Computed values

formula  symmetry  system  method  result
chalcopyrite silver aluminum selenide  -  selenium monovacancy (V_Se)  the study of a defect in DD-RSH-CAM (with r²SCAN's lattice and size correction)  DD-RSH-CAM acceptor transition level of the defect relative to the valence band maximum 2.45 eV; DD-RSH-CAM energy separation between the deepest defect level and the nearer of the VBM and CBM 1.24 eV; donor ionization energy of the anion vacancy relative to the conduction band edge from DD-RSH-CAM 1.73 eV
silver thioarsenate  Pmn21  interstitial hydrogen (H_i)  the study of a defect in DD-RSH-CAM (with r²SCAN's lattice and size correction)  DD-RSH-CAM acceptor transition level of the defect relative to the valence band maximum 1.36 eV; DD-RSH-CAM energy separation between the deepest defect level and the nearer of the VBM and CBM 0.87 eV; depth of the hydrogen interstitial donor level below the conduction band edge, from DD-RSH-CAM 0.87 eV; formation energy of interstitial H⁺ with the Fermi level at the valence band maximum (DD-RSH-CAM, H2 gas reference) -0.05 eV
SnIn2ZnAs4  I-42m  indium-on-tin antisite defect (In_Sn)  the study of a defect in DD-RSH-CAM (with r²SCAN+rVV10's lattice and size correction)  DD-RSH-CAM acceptor transition level of the defect relative to the valence band maximum 0.20 eV; DD-RSH-CAM energy separation between the deepest defect level and the nearer of the VBM and CBM 0.20 eV
Ag3InGa2Se6  I-4  interstitial H  the study of a defect in DD-RSH-CAM (with r²SCAN+rVV10's lattice and size correction)  DD-RSH-CAM acceptor transition level of the defect relative to the valence band maximum 1.62 eV; DD-RSH-CAM energy separation between the deepest defect level and the nearer of the VBM and CBM 0.15 eV; depth of the hydrogen interstitial donor level below the conduction band edge, from DD-RSH-CAM 0.15 eV; formation energy of interstitial H⁺ with the Fermi level at the valence band maximum (DD-RSH-CAM, H2 gas reference) 0.49 eV
ordered Ge0.125Si0.875  P-43m  germanium monovacancy (V_Ge)  the study of a defect in DD-RSH-CAM (with r²SCAN's lattice and size correction)  DD-RSH-CAM acceptor transition level of the defect relative to the valence band maximum 0.69 eV; absolute offset of the deepest germanium vacancy level from the nearest band edge with the DD-RSH-CAM hybrid functional 0.29 eV; EC − ED (DD-RSH-CAM) 0.65 eV